β-Ga2O3 (space group C2/m, No. 12), zinc–hydrogen defect pair (Zn_Ga–H_i), charge +1, spin 1/2, on the Ga site with 4 O at a mean 1.84 Å, about C1 symmetry, nucleus: H with 1 O at 1.02 Å, part of the defect, 3.27 Å from the atom with the most spin by HSE06 hybrid DFT => isotropic component of the ¹H hyperfine tensor 0.00 MHz, ¹H anisotropic hyperfine constant b (A∥ = a + 2b) 1.74 MHz, N↑ − N↓ in the atom's Voronoi cell 0.000 electrons
HfSiO4 (space group I4_1/amd, No. 141), aluminum–hydrogen defect pair (Al_Si–H_i), charge +1, spin 1/2, about C1 symmetry, nucleus: H with 1 O at 0.98 Å and 1 Hf at 2.51 Å, part of the defect, 2.52 Å from the atom with the most spin by DD-PBE0 on HSE06 geometries => isotropic component of the ¹H hyperfine tensor 0.47 MHz, ¹H anisotropic hyperfine constant b (A∥ = a + 2b) 3.87 MHz, N↑ − N↓ in the atom's Voronoi cell 0.000 electrons
hexagonal La2O3, germanium–hydrogen defect pair (Ge_La–H_i), charge +1, spin 1/2, about Cs symmetry, nucleus: H with 1 O at 0.98 Å and 4 La at 2.88 to 2.91 Å, part of the defect, 2.31 Å from the atom with the most spin by PBEsol on HSE06 geometries (remark: this charge is never the stable one) => isotropic component of the ¹H hyperfine tensor 1.20 MHz, ¹H anisotropic hyperfine constant b (A∥ = a + 2b) 9.94 MHz, N↑ − N↓ in the atom's Voronoi cell 0.096 electrons
alpha-Al2O3, calcium–hydrogen defect pair (Ca_Al–H_i), charge +1, spin 1/2, about C1 symmetry, nucleus: H with 1 O at 0.99 Å and 1 Ca at 2.15 Å, part of the defect, 6.02 Å from the atom with the most spin by PBEsol on HSE06 geometries => isotropic component of the ¹H hyperfine tensor 0.04 MHz, ¹H anisotropic hyperfine constant b (A∥ = a + 2b) 0.67 MHz, N↑ − N↓ in the atom's Voronoi cell 0.000 electrons